## 4H-SiC, substitutional Al on the C site, 4H polytype, charge -1, on the C site with 4 Si at 1.89 Å, atom: Al with 4 Si at 2.17 to 2.18 Å, part of the defect
PBEsol ΔSCF on r²SCAN geometries results
remark: such values missed their lab check, which had only other elements; metastable, as the same atoms form a lower defect
core-level Al 2p binding-energy shift (relative to Al on Si's site at charge -1): -2.76 eV

## α-Al$_2$O$_3$ in R-3c, No. 167, complex formed by substitutional Hf on the Al site and H at an interstitial site, charge -2, atom: Al with 3 O at 1.79 to 1.84 Å, 2.1 Å from the defect
r²SCAN ΔSCF results
remark: such values missed their lab check, which had only other elements
core-level Al 2p binding-energy shift (relative to the perfect crystal): -2.64 eV
initial-state part of the Al 2p shift (relative to the perfect crystal): -2.04 eV
final-state (screening) part of the Al 2p shift (relative to the perfect crystal): -0.60 eV

## rhombohedral AlLaO$_3$ in R-3c, No. 167, complex formed by substitutional F on the O site and a vacant Al site, charge -2, atom: Al with 5 O at 1.83 to 1.90 Å and 1 F at 1.87 Å, 1.9 Å from the defect
PBEsol ΔSCF on r²SCAN geometries results
remark: such values missed their lab check, which had only other elements
core-level Al 2p binding-energy shift (relative to the perfect crystal): 0.09 eV

## Al$_2$O$_3$ on (0001)-oriented Al$_{0.25}$Ga$_{0.75}$N, Al atom (bonded to 1 H at 1.69 Å and 4 O at 1.80 to 1.88 Å; bonded to the added H; 1.7 Å into the amorphous Al2O3 from the interface at the Ga face (0001) of Al0.25Ga0.75N) at interstitial H (charge -1; 0.3 Å into the amorphous Al2O3 from the interface at the Ga face (0001) of Al0.25Ga0.75N) in a stack
r²SCAN ΔSCF on HSE06 geometries results
remark: atoms' shifts narrowly missed their lab check; one small model of the interface; the glass has partly ordered; the frozen core made Al's shifts 12% off in test molecules
core-level Al 2p binding-energy shift (relative to the same atom without the defect): -1.02 eV

## hexagonal La$_2$O$_3$ in P-3m1, No. 164, complex formed by substitutional Al on the La site and substitutional Y on the La site, charge 0, atom: Al with 4 O at 1.79 to 1.81 Å and 1 Y at 3.22 Å, part of the defect
HSE06 ΔSCF on r²SCAN geometries results
remark: such values missed their lab check, which had only other elements
core-level Al 2p binding-energy shift (relative to Al on La's site at charge 0): -0.01 eV

## Ti$_3$AlC(001)/amorphous HfO$_2$/Ti$_3$AlC(001), Al atom (bonded to 1 H at 1.78 Å, 1 O at 1.97 Å and 4 Ti at 2.74 to 2.88 Å; bonded to the added H; in the electrode's outer plane) at interstitial H (0.9 Å outside the electrode's outer plane) in a stack
PBEsol ΔSCF on r²SCAN geometries results
remark: atoms' shifts narrowly missed their lab check; one small model of the interface; the stack's own moments are left out; the frozen core made Al's shifts 12% off in test molecules
core-level Al 2p binding-energy shift (relative to the same atom without the defect): 0.11 eV
initial-state part of the Al 2p shift (relative to the same atom without the defect): -0.02 eV
final-state (screening) part of the Al 2p shift (relative to the same atom without the defect): 0.13 eV

## amorphous Al2O3 between W(110) electrodes with 6.2 more O per nm², Al atom (bonded to 4 O at 1.75 to 1.91 Å and 1 F at 1.81 Å; bonded to the added F; 3.0 Å into the amorphous Al2O3 from the electrode's outer plane) at F on O's site (1.8 Å into the amorphous Al2O3 from the electrode's outer plane) in a stack
r²SCAN ΔSCF results
remark: atoms' shifts narrowly missed their lab check; one small model of the interface; the stack has a lower, rebuilt form; includes a wider rearrangement of the stack; atoms move off their sites; the frozen core made Al's shifts 12% off in test molecules
core-level Al 2p binding-energy shift (relative to the same atom without the defect): 0.04 eV

## a-HfO$_2$-coated a-Al$_2$O$_3$, Al atom (bonded to 1 H at 1.77 Å and 4 O at 1.81 to 1.87 Å; bonded to the added H; 5.3 Å into the amorphous Al2O3 from the other interface) at interstitial H (charge -1; 4.7 Å into the amorphous Al2O3 from the interface) in a stack
PBEsol ΔSCF on HSE06 geometries results
remark: atoms' shifts narrowly missed their lab check; one small model of the interface; the frozen core made Al's shifts 12% off in test molecules
core-level Al 2p binding-energy shift (relative to the same atom without the defect): -0.31 eV
initial-state part of the Al 2p shift (relative to the same atom without the defect): -0.18 eV
final-state (screening) part of the Al 2p shift (relative to the same atom without the defect): -0.13 eV